Relaxed structures from a DFT study of Re at the coincidence interface of Ru(0001) with bcc Ta(110)

They can include metastable forms and reference structures, such as a clean host or a free molecule. Learned potentials proposed many of the starting structures, and made any amorphous part.

A periodic cell (ReRu83Ta40), relaxed in r2SCAN with the first 22 atoms held:
124
Lattice="-4.0563 7.0257 0 -6.7605 -7.0257 0 -0.5443 -0.341 24.4468" pbc="T T T"
Ta -5.84 -5.061 20.402
Ta -8.843 -3.606 20.443
Ta -6.482 -2.196 20.449
Ta -9.472 -0.865 20.43
Ta -4.063 -0.865 20.43
Ta -7.08 0.648 20.432
Ta -1.671 0.648 20.432
Ta -4.488 1.965 20.402
Ta -7.491 3.42 20.443
Ta -5.131 4.83 20.449
Ru -6.695 -4.581 22.696
Ru -5.197 -2.349 22.712
Ru -7.977 -2.241 22.729
Ru -2.569 -2.241 22.729
Ru -9.255 0.135 22.736
Ru -3.846 0.135 22.736
Ru -7.994 2.344 22.735
Ru -2.585 2.344 22.735
Ru -5.344 2.445 22.696
Ru -3.846 4.677 22.712
Ru -6.494 -0.021 22.759
Ru -1.085 -0.021 22.759
Ru -6.041 -5.841 0.427
Ru -7.424 -3.5 0.422
Ru -4.712 -3.523 0.414
Ru -8.758 -1.154 0.42
Ru -6.04 -1.187 0.426
Ru -3.35 -1.154 0.42
Ru -7.373 1.164 0.443
Ru -4.689 1.185 0.428
Ru -1.965 1.163 0.444
Ru -6.072 3.526 0.423
Ru -3.36 3.503 0.416
Ru -4.688 5.838 0.427
Ru -6.053 -4.283 2.531
Ru -4.689 -1.956 2.526
Ru -7.401 -1.948 2.527
Ru -1.992 -1.948 2.528
Ru -8.746 0.395 2.53
Ru -6.038 0.385 2.534
Ru -3.338 0.394 2.531
Ru -0.629 0.386 2.533
Ru -7.404 2.733 2.528
Ru -4.701 2.743 2.533
Ru -1.995 2.733 2.53
Ru -3.337 5.07 2.527
Ru -6.046 -5.85 4.668
Ru -7.398 -3.509 4.674
Ru -4.696 -3.51 4.679
Ru -8.748 -1.169 4.668
Ru -6.044 -1.169 4.673
Ru -3.343 -1.17 4.674
Ru -7.4 1.173 4.672
Ru -4.692 1.173 4.665
Ru -1.994 1.171 4.669
Ru -6.049 3.517 4.674
Ru -3.344 3.515 4.684
Ru -4.695 5.857 4.668
Ru -6.043 -4.293 6.821
Ru -7.387 -1.954 6.812
Ru -1.978 -1.955 6.814
Ru -4.688 -1.947 6.822
Ru -8.752 0.39 6.815
Ru -6.052 0.4 6.814
Ru -3.343 0.391 6.816
Ru -0.645 0.399 6.814
Ru -7.398 2.742 6.825
Ru -4.693 2.733 6.825
Ru -1.99 2.74 6.828
Ru -3.334 5.08 6.825
Ru -6.057 -5.859 8.923
Ru -7.391 -3.511 8.931
Ru -4.701 -3.494 8.929
Ru -8.707 -1.182 8.91
Ru -6.044 -1.16 8.923
Ru -3.305 -1.178 8.91
Ru -7.422 1.19 8.925
Ru -4.7 1.163 8.925
Ru -2.021 1.184 8.929
Ru -6.045 3.511 8.936
Re -3.349 3.533 8.942
Ru -4.693 5.866 8.924
Ru -6.013 -4.355 11.074
Ru -7.267 -2.019 11.089
Ru -10.055 -1.868 11.059
Ru -4.646 -1.881 11.059
Ru -8.798 0.345 11.058
Ru -3.389 0.34 11.068
Ru -6.122 0.472 11.052
Ru -0.71 0.474 11.057
Ru -4.662 2.67 11.078
Ru -7.44 2.786 11.086
Ru -2.025 2.789 11.087
Ru -5.912 5.006 11.09
Ta -7.406 -4.32 13.358
Ta -5.008 -2.961 13.356
Ta -8.051 -1.475 13.382
Ta -2.643 -1.469 13.382
Ta -10.866 -0.167 13.38
Ta -5.461 -0.163 13.376
Ta -8.447 1.323 13.368
Ta -3.038 1.319 13.376
Ta -6.061 2.708 13.355
Ta -3.655 4.053 13.354
Ta -5.928 -5.01 15.727
Ta -8.887 -3.629 15.728
Ta -6.481 -2.213 15.741
Ta -9.45 -0.808 15.73
Ta -4.043 -0.805 15.73
Ta -6.992 0.585 15.74
Ta -1.581 0.583 15.742
Ta -4.577 2.018 15.728
Ta -7.537 3.399 15.727
Ta -5.127 4.812 15.741
Ta -7.392 -4.327 18.052
Ta -4.987 -2.906 18.07
Ta -7.948 -1.527 18.071
Ta -2.54 -1.527 18.071
Ta -10.94 -0.1 18.068
Ta -5.532 -0.098 18.068
Ta -8.488 1.302 18.07
Ta -3.079 1.302 18.071
Ta -6.041 2.7 18.052
Ta -3.635 4.119 18.071

A periodic cell (ReRu83Ta40), relaxed in r2SCAN with the first 22 atoms held:
124
Lattice="-4.0563 7.0257 0 -6.7605 -7.0257 0 -0.5443 -0.341 24.4468" pbc="T T T"
Ta -5.84 -5.061 20.402
Ta -8.843 -3.606 20.443
Ta -6.482 -2.196 20.449
Ta -9.472 -0.865 20.43
Ta -4.063 -0.865 20.43
Ta -7.08 0.648 20.432
Ta -1.671 0.648 20.432
Ta -4.488 1.965 20.402
Ta -7.491 3.42 20.443
Ta -5.131 4.83 20.449
Ru -6.695 -4.581 22.696
Ru -5.197 -2.349 22.712
Ru -7.977 -2.241 22.729
Ru -2.569 -2.241 22.729
Ru -9.255 0.135 22.736
Ru -3.846 0.135 22.736
Ru -7.994 2.344 22.735
Ru -2.585 2.344 22.735
Ru -5.344 2.445 22.696
Ru -3.846 4.677 22.712
Ru -6.494 -0.021 22.759
Ru -1.085 -0.021 22.759
Ru -6.042 -5.842 0.428
Ru -7.424 -3.501 0.423
Ru -4.712 -3.524 0.414
Ru -8.758 -1.155 0.422
Ru -6.04 -1.188 0.426
Ru -3.35 -1.155 0.42
Ru -7.373 1.163 0.444
Ru -4.689 1.184 0.427
Ru -1.965 1.163 0.443
Ru -6.072 3.525 0.421
Ru -3.361 3.502 0.415
Ru -4.687 5.838 0.426
Ru -6.054 -4.284 2.53
Ru -4.688 -1.957 2.525
Ru -7.402 -1.949 2.529
Ru -1.994 -1.95 2.526
Ru -8.747 0.392 2.532
Ru -6.038 0.384 2.533
Ru -3.338 0.393 2.531
Ru -0.63 0.384 2.534
Ru -7.403 2.733 2.528
Ru -4.703 2.741 2.531
Ru -1.995 2.732 2.528
Ru -3.337 5.069 2.528
Ru -6.05 -5.852 4.665
Ru -7.403 -3.517 4.672
Ru -4.697 -3.512 4.677
Ru -8.751 -1.172 4.679
Ru -6.042 -1.167 4.668
Ru -3.344 -1.172 4.674
Ru -7.397 1.171 4.667
Ru -4.694 1.173 4.67
Ru -1.992 1.172 4.673
Ru -6.048 3.513 4.678
Ru -3.342 3.511 4.674
Ru -4.694 5.859 4.67
Ru -6.043 -4.295 6.822
Ru -7.386 -1.956 6.819
Ru -1.977 -1.955 6.813
Ru -4.689 -1.949 6.82
Ru -8.752 0.39 6.818
Ru -6.053 0.398 6.812
Ru -3.345 0.386 6.817
Ru -0.644 0.397 6.814
Ru -7.4 2.738 6.825
Ru -4.69 2.731 6.822
Ru -1.992 2.738 6.826
Ru -3.339 5.075 6.824
Ru -6.058 -5.869 8.926
Ru -7.399 -3.525 8.935
Ru -4.702 -3.496 8.928
Re -8.714 -1.182 8.917
Ru -3.304 -1.184 8.908
Ru -6.035 -1.149 8.925
Ru -7.418 1.178 8.926
Ru -4.707 1.161 8.925
Ru -2.014 1.182 8.929
Ru -6.039 3.507 8.931
Ru -3.345 3.527 8.931
Ru -4.692 5.869 8.924
Ru -6.007 -4.357 11.069
Ru -7.261 -2.024 11.083
Ru -10.052 -1.89 11.065
Ru -4.639 -1.887 11.058
Ru -8.793 0.33 11.067
Ru -3.389 0.333 11.061
Ru -6.12 0.473 11.068
Ru -0.706 0.471 11.066
Ru -4.657 2.666 11.075
Ru -7.441 2.781 11.079
Ru -2.033 2.784 11.088
Ru -5.917 5 11.083
Ta -7.406 -4.315 13.349
Ta -5.01 -2.954 13.355
Ta -8.058 -1.463 13.375
Ta -2.637 -1.47 13.38
Ta -10.864 -0.161 13.385
Ta -5.453 -0.161 13.38
Ta -8.445 1.336 13.374
Ta -3.03 1.324 13.368
Ta -6.058 2.708 13.35
Ta -3.663 4.062 13.363
Ta -5.927 -5.004 15.727
Ta -8.886 -3.624 15.725
Ta -6.48 -2.208 15.739
Ta -9.448 -0.803 15.734
Ta -4.039 -0.803 15.73
Ta -6.99 0.589 15.739
Ta -1.581 0.589 15.743
Ta -4.573 2.02 15.725
Ta -7.535 3.4 15.726
Ta -5.127 4.817 15.744
Ta -7.391 -4.324 18.051
Ta -4.986 -2.905 18.07
Ta -7.947 -1.525 18.071
Ta -2.539 -1.526 18.071
Ta -10.939 -0.096 18.07
Ta -5.531 -0.097 18.067
Ta -8.486 1.304 18.071
Ta -3.079 1.304 18.071
Ta -6.039 2.701 18.051
Ta -3.633 4.121 18.071

A periodic cell (ReRu83Ta40), relaxed in r2SCAN with the first 22 atoms held:
124
Lattice="-4.0563 7.0257 0 -6.7605 -7.0257 0 -0.5443 -0.341 24.4468" pbc="T T T"
Ta -5.84 -5.061 20.402
Ta -8.843 -3.606 20.443
Ta -6.482 -2.196 20.449
Ta -9.472 -0.865 20.43
Ta -4.063 -0.865 20.43
Ta -7.08 0.648 20.432
Ta -1.671 0.648 20.432
Ta -4.488 1.965 20.402
Ta -7.491 3.42 20.443
Ta -5.131 4.83 20.449
Ru -6.695 -4.581 22.696
Ru -5.197 -2.349 22.712
Ru -7.977 -2.241 22.729
Ru -2.569 -2.241 22.729
Ru -9.255 0.135 22.736
Ru -3.846 0.135 22.736
Ru -7.994 2.344 22.735
Ru -2.585 2.344 22.735
Ru -5.344 2.445 22.696
Ru -3.846 4.677 22.712
Ru -6.494 -0.021 22.759
Ru -1.085 -0.021 22.759
Ru -6.043 -5.844 0.428
Ru -7.426 -3.502 0.423
Ru -4.713 -3.525 0.415
Ru -8.76 -1.156 0.421
Ru -6.04 -1.19 0.426
Ru -3.351 -1.156 0.42
Ru -7.374 1.161 0.443
Ru -4.69 1.183 0.427
Ru -1.965 1.161 0.445
Ru -6.074 3.523 0.422
Ru -3.362 3.501 0.415
Ru -4.689 5.836 0.425
Ru -6.057 -4.287 2.532
Ru -7.403 -1.952 2.528
Ru -4.691 -1.96 2.525
Ru -1.995 -1.952 2.527
Ru -8.748 0.39 2.529
Ru -6.04 0.382 2.533
Ru -3.341 0.389 2.53
Ru -0.632 0.382 2.534
Ru -7.404 2.729 2.529
Ru -4.705 2.739 2.531
Ru -1.996 2.729 2.531
Ru -3.338 5.066 2.525
Ru -6.052 -5.859 4.664
Ru -7.403 -3.519 4.684
Ru -4.699 -3.513 4.675
Ru -8.758 -1.177 4.669
Ru -6.044 -1.174 4.668
Ru -3.346 -1.177 4.674
Ru -7.402 1.166 4.671
Ru -4.698 1.17 4.669
Ru -1.993 1.164 4.668
Ru -6.051 3.507 4.679
Ru -3.35 3.513 4.673
Ru -4.695 5.851 4.674
Ru -6.045 -4.301 6.824
Ru -7.392 -1.961 6.819
Ru -4.692 -1.956 6.817
Ru -1.984 -1.963 6.815
Ru -8.758 0.38 6.816
Ru -6.057 0.392 6.814
Ru -3.348 0.382 6.816
Ru -0.65 0.392 6.815
Ru -7.406 2.73 6.824
Ru -4.694 2.726 6.821
Ru -1.997 2.73 6.828
Ru -3.339 5.072 6.82
Ru -6.068 -5.875 8.927
Re -7.404 -3.53 8.941
Ru -4.703 -3.495 8.931
Ru -8.723 -1.195 8.911
Ru -6.037 -1.17 8.924
Ru -3.317 -1.194 8.908
Ru -7.431 1.173 8.925
Ru -4.708 1.16 8.924
Ru -2.017 1.17 8.927
Ru -6.047 3.494 8.93
Ru -3.361 3.526 8.929
Ru -4.691 5.86 8.925
Ru -6.008 -4.369 11.073
Ru -7.277 -2.033 11.086
Ru -10.056 -1.891 11.067
Ru -4.649 -1.893 11.069
Ru -8.803 0.325 11.063
Ru -3.398 0.327 11.06
Ru -6.129 0.463 11.057
Ru -0.723 0.464 11.071
Ru -4.666 2.657 11.077
Ru -7.445 2.769 11.076
Ru -2.045 2.765 11.077
Ru -5.928 4.992 11.075
Ta -7.399 -4.298 13.342
Ta -6.047 2.725 13.348
Ta -5.001 -2.94 13.363
Ta -8.036 -1.451 13.387
Ta -2.627 -1.454 13.377
Ta -10.851 -0.148 13.383
Ta -5.444 -0.143 13.381
Ta -8.435 1.341 13.367
Ta -3.025 1.337 13.367
Ta -3.645 4.08 13.361
Ta -5.919 -4.995 15.726
Ta -8.878 -3.613 15.725
Ta -6.471 -2.197 15.744
Ta -9.441 -0.792 15.733
Ta -4.032 -0.793 15.729
Ta -6.983 0.6 15.74
Ta -1.574 0.599 15.741
Ta -4.567 2.03 15.727
Ta -7.527 3.41 15.725
Ta -5.119 4.827 15.74
Ta -7.388 -4.319 18.051
Ta -4.982 -2.899 18.071
Ta -7.944 -1.52 18.072
Ta -2.535 -1.52 18.07
Ta -10.935 -0.091 18.068
Ta -5.527 -0.091 18.068
Ta -8.482 1.309 18.071
Ta -3.075 1.31 18.071
Ta -6.036 2.706 18.051
Ta -3.63 4.126 18.07

A periodic cell (ReRu83Ta40), relaxed in r2SCAN with the first 22 atoms held:
124
Lattice="-4.0563 7.0257 0 -6.7605 -7.0257 0 -0.5443 -0.341 24.4468" pbc="T T T"
Ta -5.84 -5.061 20.402
Ta -8.843 -3.606 20.443
Ta -6.482 -2.196 20.449
Ta -9.472 -0.865 20.43
Ta -4.063 -0.865 20.43
Ta -7.08 0.648 20.432
Ta -1.671 0.648 20.432
Ta -4.488 1.965 20.402
Ta -7.491 3.42 20.443
Ta -5.131 4.83 20.449
Ru -6.695 -4.581 22.696
Ru -5.197 -2.349 22.712
Ru -7.977 -2.241 22.729
Ru -2.569 -2.241 22.729
Ru -9.255 0.135 22.736
Ru -3.846 0.135 22.736
Ru -7.994 2.344 22.735
Ru -2.585 2.344 22.735
Ru -5.344 2.445 22.696
Ru -3.846 4.677 22.712
Ru -6.494 -0.021 22.759
Ru -1.085 -0.021 22.759
Ru -6.044 -5.842 0.428
Ru -7.427 -3.501 0.423
Ru -4.715 -3.524 0.414
Ru -8.761 -1.155 0.419
Ru -6.043 -1.189 0.425
Ru -3.352 -1.155 0.421
Ru -7.376 1.163 0.444
Ru -4.692 1.184 0.428
Ru -1.967 1.163 0.446
Ru -6.075 3.524 0.421
Ru -3.363 3.502 0.415
Ru -4.691 5.837 0.426
Ru -6.059 -4.285 2.531
Ru -4.694 -1.958 2.525
Ru -7.406 -1.949 2.527
Ru -1.998 -1.95 2.527
Ru -8.75 0.391 2.53
Ru -6.044 0.383 2.534
Ru -3.342 0.392 2.533
Ru -0.635 0.384 2.536
Ru -7.408 2.731 2.53
Ru -4.707 2.741 2.531
Ru -2 2.731 2.531
Ru -3.341 5.069 2.524
Ru -6.053 -5.85 4.664
Ru -7.403 -3.514 4.675
Ru -4.704 -3.514 4.678
Ru -8.759 -1.173 4.673
Ru -6.052 -1.171 4.673
Ru -3.348 -1.176 4.67
Ru -7.407 1.169 4.674
Ru -4.704 1.175 4.666
Ru -1.998 1.17 4.678
Ru -6.055 3.511 4.678
Ru -3.355 3.513 4.673
Ru -4.702 5.852 4.669
Ru -6.054 -4.298 6.821
Ru -7.397 -1.958 6.815
Ru -4.698 -1.951 6.82
Ru -1.988 -1.959 6.814
Ru -8.764 0.385 6.815
Ru -6.062 0.397 6.813
Ru -3.356 0.386 6.82
Ru -0.653 0.397 6.819
Ru -7.411 2.736 6.827
Ru -4.701 2.729 6.821
Ru -2.003 2.737 6.826
Ru -3.347 5.075 6.821
Ru -6.066 -5.858 8.927
Ru -7.401 -3.531 8.934
Ru -4.719 -3.503 8.929
Ru -8.729 -1.185 8.908
Ru -6.048 -1.157 8.92
Ru -3.315 -1.191 8.91
Ru -7.437 1.177 8.928
Ru -4.721 1.165 8.926
Re -2.025 1.177 8.941
Ru -6.051 3.5 8.932
Ru -3.368 3.523 8.932
Ru -4.705 5.866 8.924
Ru -6.026 -4.364 11.086
Ru -7.283 -2.022 11.072
Ru -4.663 -1.886 11.058
Ru -8.812 0.329 11.064
Ru -3.418 0.325 11.062
Ru -6.139 0.468 11.066
Ru -0.732 0.469 11.076
Ru -4.669 2.661 11.082
Ru -7.454 2.776 11.075
Ru -2.044 2.785 11.079
Ru -5.933 5 11.077
Ru -3.307 5.142 11.062
Ta -6.047 2.723 13.347
Ta -7.388 -4.307 13.357
Ta -4.989 -2.952 13.357
Ta -8.033 -1.461 13.378
Ta -2.62 -1.455 13.38
Ta -10.847 -0.155 13.393
Ta -5.438 -0.15 13.379
Ta -8.428 1.33 13.366
Ta -3.006 1.335 13.366
Ta -3.641 4.071 13.361
Ta -5.914 -5.001 15.727
Ta -8.874 -3.62 15.726
Ta -6.465 -2.203 15.739
Ta -9.434 -0.8 15.734
Ta -4.029 -0.795 15.729
Ta -6.976 0.594 15.739
Ta -1.567 0.592 15.744
Ta -4.564 2.026 15.725
Ta -7.524 3.408 15.726
Ta -5.114 4.823 15.74
Ta -7.386 -4.322 18.052
Ta -4.98 -2.902 18.07
Ta -7.941 -1.523 18.071
Ta -2.533 -1.522 18.07
Ta -10.932 -0.094 18.07
Ta -5.525 -0.094 18.067
Ta -8.479 1.307 18.071
Ta -3.072 1.307 18.071
Ta -6.034 2.705 18.05
Ta -3.628 4.123 18.071

A periodic cell (ReRu83Ta40), relaxed in r2SCAN with the first 22 atoms held:
124
Lattice="-4.0563 7.0257 0 -6.7605 -7.0257 0 -0.5443 -0.341 24.4468" pbc="T T T"
Ta -5.84 -5.061 20.402
Ta -8.843 -3.606 20.443
Ta -6.482 -2.196 20.449
Ta -9.472 -0.865 20.43
Ta -4.063 -0.865 20.43
Ta -7.08 0.648 20.432
Ta -1.671 0.648 20.432
Ta -4.488 1.965 20.402
Ta -7.491 3.42 20.443
Ta -5.131 4.83 20.449
Ru -6.695 -4.581 22.696
Ru -5.197 -2.349 22.712
Ru -7.977 -2.241 22.729
Ru -2.569 -2.241 22.729
Ru -9.255 0.135 22.736
Ru -3.846 0.135 22.736
Ru -7.994 2.344 22.735
Ru -2.585 2.344 22.735
Ru -5.344 2.445 22.696
Ru -3.846 4.677 22.712
Ru -6.494 -0.021 22.759
Ru -1.085 -0.021 22.759
Ru -6.043 -5.842 0.427
Ru -7.425 -3.501 0.421
Ru -4.714 -3.524 0.414
Ru -8.76 -1.155 0.419
Ru -6.041 -1.189 0.427
Ru -3.352 -1.155 0.42
Ru -7.374 1.163 0.444
Ru -4.691 1.183 0.429
Ru -1.966 1.163 0.444
Ru -6.074 3.524 0.422
Ru -3.361 3.502 0.414
Ru -4.689 5.837 0.425
Ru -6.056 -4.285 2.532
Ru -7.404 -1.95 2.527
Ru -4.691 -1.957 2.525
Ru -1.994 -1.949 2.526
Ru -8.749 0.391 2.53
Ru -6.04 0.384 2.536
Ru -3.341 0.392 2.532
Ru -0.631 0.383 2.533
Ru -7.405 2.731 2.529
Ru -4.704 2.74 2.533
Ru -1.997 2.731 2.528
Ru -3.339 5.069 2.525
Ru -6.05 -5.854 4.67
Ru -7.403 -3.516 4.678
Ru -4.7 -3.513 4.678
Ru -8.755 -1.172 4.673
Ru -6.046 -1.175 4.67
Ru -3.349 -1.176 4.668
Ru -7.405 1.174 4.668
Ru -4.697 1.173 4.675
Ru -1.993 1.173 4.668
Ru -6.054 3.51 4.674
Ru -3.345 3.514 4.673
Ru -4.695 5.854 4.672
Ru -6.047 -4.296 6.824
Ru -7.391 -1.958 6.814
Ru -4.692 -1.951 6.819
Ru -1.984 -1.959 6.814
Ru -8.756 0.387 6.814
Ru -6.059 0.395 6.816
Ru -3.346 0.387 6.817
Ru -0.651 0.395 6.814
Ru -7.404 2.736 6.823
Ru -4.695 2.731 6.825
Ru -1.996 2.735 6.821
Ru -3.339 5.076 6.82
Ru -6.06 -5.867 8.924
Ru -7.403 -3.529 8.931
Ru -4.703 -3.497 8.93
Ru -8.716 -1.18 8.907
Ru -6.04 -1.165 8.925
Ru -3.318 -1.186 8.909
Ru -7.434 1.183 8.927
Re -4.707 1.162 8.932
Ru -2.019 1.187 8.928
Ru -6.05 3.497 8.934
Ru -3.347 3.524 8.93
Ru -4.693 5.863 8.922
Ru -6.013 -4.362 11.071
Ru -7.277 -2.029 11.077
Ru -10.058 -1.885 11.06
Ru -4.649 -1.884 11.066
Ru -8.802 0.331 11.063
Ru -3.385 0.328 11.063
Ru -6.135 0.46 11.065
Ru -0.716 0.466 11.063
Ru -4.658 2.671 11.078
Ru -7.441 2.777 11.083
Ru -2.04 2.775 11.087
Ru -5.922 5.004 11.077
Ta -7.399 -4.307 13.348
Ta -4.999 -2.953 13.357
Ta -8.036 -1.46 13.377
Ta -2.629 -1.458 13.381
Ta -10.854 -0.154 13.38
Ta -5.433 -0.148 13.381
Ta -8.433 1.331 13.369
Ta -3.025 1.34 13.376
Ta -6.051 2.717 13.355
Ta -3.648 4.077 13.361
Ta -5.919 -5.001 15.726
Ta -8.88 -3.62 15.726
Ta -6.472 -2.204 15.74
Ta -9.441 -0.799 15.729
Ta -4.033 -0.797 15.73
Ta -6.982 0.594 15.74
Ta -1.574 0.593 15.743
Ta -4.568 2.026 15.731
Ta -7.528 3.406 15.726
Ta -5.12 4.824 15.742
Ta -7.388 -4.322 18.051
Ta -4.983 -2.903 18.07
Ta -7.944 -1.523 18.07
Ta -2.536 -1.522 18.072
Ta -10.935 -0.094 18.068
Ta -5.527 -0.094 18.068
Ta -8.483 1.307 18.07
Ta -3.075 1.307 18.073
Ta -6.036 2.703 18.053
Ta -3.631 4.124 18.071

A periodic cell (ReRu83Ta40), relaxed in r2SCAN with the first 22 atoms held:
124
Lattice="-4.0563 7.0257 0 -6.7605 -7.0257 0 -0.5443 -0.341 24.4468" pbc="T T T"
Ta -5.84 -5.061 20.402
Ta -8.843 -3.606 20.443
Ta -6.482 -2.196 20.449
Ta -9.472 -0.865 20.43
Ta -4.063 -0.865 20.43
Ta -7.08 0.648 20.432
Ta -1.671 0.648 20.432
Ta -4.488 1.965 20.402
Ta -7.491 3.42 20.443
Ta -5.131 4.83 20.449
Ru -6.695 -4.581 22.696
Ru -5.197 -2.349 22.712
Ru -7.977 -2.241 22.729
Ru -2.569 -2.241 22.729
Ru -9.255 0.135 22.736
Ru -3.846 0.135 22.736
Ru -7.994 2.344 22.735
Ru -2.585 2.344 22.735
Ru -5.344 2.445 22.696
Ru -3.846 4.677 22.712
Ru -6.494 -0.021 22.759
Ru -1.085 -0.021 22.759
Ru -6.041 -5.841 0.427
Ru -7.424 -3.5 0.423
Ru -4.712 -3.523 0.415
Ru -8.758 -1.153 0.421
Ru -6.04 -1.187 0.427
Ru -3.35 -1.153 0.42
Ru -7.373 1.164 0.444
Ru -4.689 1.186 0.428
Ru -1.964 1.165 0.443
Ru -6.072 3.526 0.421
Ru -3.36 3.503 0.414
Ru -4.688 5.839 0.425
Ru -6.053 -4.281 2.53
Ru -4.689 -1.954 2.527
Ru -7.4 -1.947 2.529
Ru -1.991 -1.947 2.526
Ru -8.745 0.394 2.53
Ru -6.038 0.386 2.536
Ru -3.337 0.395 2.529
Ru -0.629 0.386 2.534
Ru -7.402 2.735 2.528
Ru -4.701 2.745 2.53
Ru -1.994 2.734 2.529
Ru -3.338 5.071 2.525
Ru -6.045 -5.849 4.67
Ru -7.396 -3.514 4.673
Ru -4.698 -3.512 4.674
Ru -8.752 -1.165 4.67
Ru -6.043 -1.167 4.678
Ru -3.34 -1.165 4.669
Ru -7.402 1.174 4.667
Ru -4.69 1.178 4.665
Ru -1.99 1.173 4.672
Ru -6.046 3.515 4.676
Ru -3.343 3.517 4.678
Ru -4.691 5.858 4.674
Ru -6.04 -4.29 6.823
Ru -7.388 -1.953 6.818
Ru -1.978 -1.953 6.813
Ru -4.685 -1.944 6.824
Ru -8.751 0.391 6.815
Ru -6.05 0.403 6.817
Ru -3.342 0.392 6.812
Ru -0.643 0.402 6.816
Ru -7.399 2.742 6.825
Ru -4.688 2.737 6.823
Ru -1.99 2.741 6.825
Ru -3.333 5.082 6.819
Ru -6.051 -5.856 8.924
Ru -7.39 -3.521 8.934
Ru -4.703 -3.489 8.93
Ru -8.715 -1.176 8.91
Re -6.041 -1.153 8.928
Ru -3.301 -1.167 8.909
Ru -7.427 1.182 8.927
Ru -4.693 1.165 8.925
Ru -2.019 1.182 8.927
Ru -6.042 3.51 8.932
Ru -3.343 3.54 8.928
Ru -4.685 5.87 8.922
Ru -6.006 -4.347 11.076
Ru -7.275 -2.014 11.085
Ru -10.051 -1.88 11.066
Ru -4.641 -1.878 11.065
Ru -8.796 0.339 11.068
Ru -3.39 0.338 11.073
Ru -6.109 0.487 11.058
Ru -0.704 0.479 11.052
Ru -4.655 2.682 11.067
Ru -7.44 2.785 11.079
Ru -2.034 2.782 11.079
Ru -5.917 5.009 11.083
Ta -6.055 2.705 13.346
Ta -7.41 -4.32 13.352
Ta -5.01 -2.971 13.363
Ta -8.051 -1.471 13.389
Ta -2.644 -1.477 13.383
Ta -10.872 -0.165 13.376
Ta -5.458 -0.181 13.378
Ta -8.444 1.318 13.372
Ta -3.039 1.321 13.37
Ta -3.656 4.064 13.357
Ta -5.928 -5.009 15.727
Ta -8.89 -3.629 15.727
Ta -6.479 -2.215 15.745
Ta -9.452 -0.806 15.731
Ta -4.041 -0.808 15.731
Ta -6.991 0.581 15.74
Ta -1.583 0.585 15.739
Ta -4.577 2.015 15.724
Ta -7.533 3.395 15.728
Ta -5.128 4.812 15.741
Ta -7.393 -4.327 18.052
Ta -4.986 -2.908 18.072
Ta -7.949 -1.527 18.072
Ta -2.539 -1.528 18.071
Ta -10.94 -0.099 18.068
Ta -5.531 -0.1 18.069
Ta -8.487 1.301 18.071
Ta -3.079 1.301 18.07
Ta -6.04 2.697 18.051
Ta -3.635 4.118 18.07
